First-principles data

According to PBEsol, for the best-conducting or the mean polarisation, AcBiTe (space group I4/mmm) (wavelength: 555, thickness: 200) (remark: above a zero of ε1 at 1.86 eV that is too damped to count) has a lowest plasmon energy (best-conducting or mean polarization) of 12.50 eV.
According to r2SCAN, Sr2TaSbO6 (space group P2_1/c) has a computed band gap of 1.91 eV.